DFT results

[LAK] LiPdGa2 [Fm-3m], r2SCAN structure: product ρλ of resistivity and mean free path (constant mean free path) = 11.3 ×10⁻¹⁶ Ω m²
[HSE06 on r²SCAN geometries] cubic SiC [F-43m, no. 216], C-site N impurity at the Lomer edge dislocation with Si core, Burgers vector 1/2⟨110⟩, line along ⟨110⟩, glide plane (001), core structure: 5/7 ring, one defect per 12.3 Å of line (remark: not checked against measurements; the crystal between the cell's cores is strongly sheared): most stable charge state (at the core, Fermi level at mid-gap) = 1 e, most stable charge state (in the bulk, Fermi level at mid-gap) = 1 e
[HSE06 (partly with r²SCAN force constants) + T-matrix and Boltzmann transport] wurtzite GaN, As at the Ga position, direction-averaged, at a neutral defect density of 1e20 cm^-3 (remark: the same calculation in r2SCAN missed its lab check): lattice thermal conductivity at 300 K (free paths limited by boundaries to 20 nm) = 16.3 W/(m K), lattice thermal conductivity at 300 K (free paths limited by boundaries to 100 nm) = 34.6 W/(m K), lattice thermal conductivity at 300 K (free paths limited by boundaries to 1000 nm) = 63.5 W/(m K)
[rev-vdW-DF2] (111) face of bare copper, ordered monolayer of the alcohol C18H38O (R-OH → RO* + ½ H2, R = octadecyl), 3.64 molecules/nm², 1 per cell (remark: this kind of calculation missed its lab check): monolayer thickness (from the uncoated surface's top atom to the molecules', not counting H) = 17.1 Å
[HISS] near-interface Si dangling bond with two O and one Si back-bonds at SiO₂ on Si(001) (model 2), 0.9 Å into the amorphous SiO2 from interface 1, total charge 0, reaction: Si-H + H2O → Si-OH + H2 (remark: one path at one site in one model; the products have a lower arrangement; not checked against measurements): reverse barrier = 1.59 eV, reaction energy (final less initial state) = 0.10 eV
[r²SCAN+rVV10] 3-atom Ti cluster on bare TiN(111), ending in Ti, most stable configuration found, no reaction with the surface (remark: this method missed its lab check; the program warned about an electronic state; the slab's magnetism may be an artefact): energy to detach one atom as an isolated adatom = 0.49 eV
[RPBE on rescaled r²SCAN geometries] W [Im-3m], free-standing 0.67 nm thick (110) film, 3 atomic layers, with 7 F atoms/nm² adsorbed in an ordered layer on the top face, 300 K, current along [1-1-1] (remark: not checked against measurements): ballistic conductance per width (Fermi level shifted by -0.2 eV) = 10.6 G₀/nm, ballistic conductance per width (Fermi level shifted by -0.1 eV) = 8.73 G₀/nm, ballistic conductance per width (Fermi level shifted by +0.1 eV) = 8.11 G₀/nm, ballistic conductance per width (Fermi level shifted by +0.2 eV) = 8.94 G₀/nm
[transition-state theory on ωB97M-V//r²SCAN+rVV10] α-cristobalite SiO₂(101) with 4.9 Q3 silanols (single Si-OH) per nm², reaction O-SiMe3* + SiH2Cl2 → O-SiH2Cl* + SiMe3Cl (inhibitor's displacement; following O-H* + SiMe3(NMe2) → O-SiMe3* + HNMe2; the grafted Si is bonded to one O of the surface), surface cell area 1.63 nm² (remark: not checked against measurements): log10 of the rate of crossing the barrier in s⁻¹ (from the gas at 1 Torr, per free site, 100 °C) = -25.5, log10 of the rate of crossing the barrier in s⁻¹ (from the gas at 1 Torr, per free site, 200 °C) = -20.3, log10 of the rate of crossing the barrier in s⁻¹ (from the gas at 1 Torr, per free site, 300 °C) = -16.8, log10 of the rate of crossing the barrier in s⁻¹ (from the gas at 1 Torr, per free site, 400 °C) = -14.4, log10 of the rate constant of crossing the barrier in s⁻¹ (from the adsorbed state, 100 °C) = -19.8, log10 of the rate constant of crossing the barrier in s⁻¹ (from the adsorbed state, 200 °C) = -13.4
[r²SCAN] TaSi2 [P6222], Na migration by the interstitial mechanism: Bader charge of Na (at the transition state) = 0.72 e, magnetic moment of Na (at the transition state) = 0.0 μB, relaxation volume (at the transition state) = 25.2 Å³, shortest Na-Si distance (at the transition state) = 2.60 Å, shortest Na-Ta distance (at the transition state) = 2.72 Å
[PBE0-D3(BJ)//ωB97X-D3(BJ)] reaction Sn(NCO)₄(g) + e⁻ → Sn(NCO)₃⁺(g) + NCO(g) + 2e⁻ (remark: not checked against measurements): thermochemical threshold energy at 0 K = 12.06 eV
[RPBE//r²SCAN+rVV10] initially bare NiSi(010), in the setting Pnma, whose b is the shortest axis, after adsorbing 10.6 I per nm², removal of one surface atom as NiI(g), 1.13 nm² cell (remark: not checked against measurements; a rebuilt layer, which a real surface needn't reach; an upper bound; the starting surface has a lower form): removal energy (at the easiest site found, with any ligands taken from the surface) = 2.59 eV
[r²SCAN on r²SCAN+rVV10 geometries] polar o-phase (Pca21) HfO₂ (011) film with 16 layers of metal ions and vacuum on both sides, uncapped clean surfaces, c-axis polar, sides named for the polarization inherited from the bulk on cutting (remark: not checked against measurements): energy of the crystal that it was cut from relative to the bulk monoclinic (P21/c) phase = 61.7 meV per cation
[r²SCAN+rVV10] m-Hf₀.₅Zr₀.₅O₂ (111) slab in vacuum (P21/c, 5 cation layers), 49 Å² in-plane cell with alternate Hf and Zr layers, 2 O removed and 2 NH substituted at each of the two surfaces (remark: not checked against measurements; sensitive to the arrangement of H; the k-mesh can miss a band edge): ionisation energy (mean of both faces) = 6.07 eV, electron affinity (mean of both faces) = 1.93 eV, theoretical band gap (counting any surface states) = 4.15 eV
[r²SCAN+rVV10] H-passivated Si(100)-2×1 surface made up of H–Si–Si–H dimers, band of the skeletal bend at N bonded to two C and Hf (mixed with the skeletal bend at Hf bonded to five C, two N and Si; motion of the slab's own bonds; 2 modes per cell) at the reacting site after the step Si-H* + HfCp(NMe2)3 → Si-Hf(C5H5)(NMe2)2* + HNMe2, 1.2 nm² supercell (remark: not checked against measurements; this method's intensities are noisy on Si and Ge, and weak ones by twofold or more; the product may have lower forms; less sure, as it couples to atoms that were held): infrared intensity (per cell, field normal to the surface) = 2.7 km/mol
[r²SCAN with half a core hole] amorphous InGaZnO4 (cooled at 3 K/ps), O atom (of a hydroxyl; neighbours Zn at 1.97 Å (which has 4 O), Zn at 1.99 Å (5 O); H at 0.972 Å; 0.97 Å from the defect) at interstitial H (charge +1; as a hydroxyl; nearest metals Zn at 2.4 Å, Zn at 2.5 Å, In at 2.7 Å, Ga at 2.7 Å and Zn at 2.8 Å), 1 eV broadening, energy scale calibrated to ZnO's measured peak (remark: such values missed their lab check; a learned potential made the glass; includes a lasting rearrangement of the glass): onset of the O K-edge absorption (where the cross-section reaches 0.25 Mb) = 533.46 eV, centroid of the O K-edge absorption (over 528 to 548 eV) = 540.12 eV, peak energy of the O K-edge absorption (1st of 3 peaks) = 538.6 eV, peak energy of the O K-edge absorption (2nd of 3 peaks) = 541.1 eV, peak energy of the O K-edge absorption (3rd of 3 peaks) = 544.4 eV
[HISS] a Ga dangling bond (backed by three N) with Ge in place of the Ga near the interface of SiO2 on the polar faces of GaN, 0.7 Å into the GaN from interface 1, the Ga face, (0001), of GaN against SiO2 (remark: one site in one model; shallow levels aren't counted): stable charge with the Fermi level at the VBM of GaN = 2 e, stable charge with the Fermi level at the CBM of GaN = 0.00 e